At the DFT-r2SCAN level, hexagonal intermetallic Mg3Rh (space group P6_3/mmc, hexagonal) shows a ΔH_f of -0.29 eV atom⁻¹.